DFT results

DFT-r2SCAN gives CGe2Pb2Sn (I-4m2, tetragonal) a volume per atom of 26.3 Å3/atom.
PBEsol on HSE06 bands with spin–orbit coupling gives S2Te (C2, monoclinic) (at 3 gigapascals) an isotropically averaged electron mobility μ_e at 300 K of 70.59 cm²/Vs and a 300 K hole mobility μ_p, avg. over crystal directions of 151.0 cm²/Vs.
r2SCAN+D4 predicts that Al2InTe3 (C2/m, monoclinic) has a calculated energy gap of 1.60 eV.
vdW-DF-cx gives BiO4Tl (Cmmm, orthorhombic) (remark: doubtful: a reported test of magnetic order or of stability may not show what is said of it) a highest Gamma-point phonon wavenumber of the calculated cell of 576.7 cm-1.
DFT (LDA) gives CaMgS2 (P4/mmm, tetragonal) a lowest zone-center optical phonon frequency (negative if imaginary) of 114.2 cm-1.
DFT-PBEsol gives AlGeNb2Si (Imm2, orthorhombic) (remark: without LO-TO splitting) a highest Γ-point phonon frequency of 436 cm-1.
BEEF-vdW gives Ge2Li4N6Sr3 (C2/m, monoclinic) an E_f of -0.61 eV/atom.
DFT-PBEsol gives Sn4CGe3 (Amm2) (remark: without LO-TO splitting) a highest Γ-point phonon frequency of 470 cm-1.
DFT-r2SCAN gives HfRh3Ti2 (P4/mmm, tetragonal) a theoretical density of 10.39 g/cm3, an average distance from each atom to its closest neighbor of 2.671 Å, a unit-cell parameter a of 3.030 Å, a c-axis length of 10.14 Å and an avg. NN distance at the Hf site (12 neighbors) of 2.950 Å.
PET-OMat-S (machine-learned potential) gives CoMo2Ti3 (P4/mmm, tetragonal) (remark: without LO-TO splitting) a highest Γ-point phonon frequency of 274 cm-1.
MACE-MPA-0 (machine-learned potential) predicts that Cd2Se5Sn4Te (P3m1, trigonal) has an arithmetic mean of the Voigt and Reuss shear moduli of 15.98 GPa, an aggregate Young's modulus Y (VRH) of 42.96 GPa, an elastic stiffness coefficient c11 of 66.76 GPa, an elastic stiffness coefficient c12 of 36.44 GPa, an elastic stiffness coefficient c13 of 36.34 GPa and an elastic stiffness coefficient c33 of 60.98 GPa.
DFT-PBEsol gives Mg2AsI (R3m) an E_f of -0.74 eV/atom.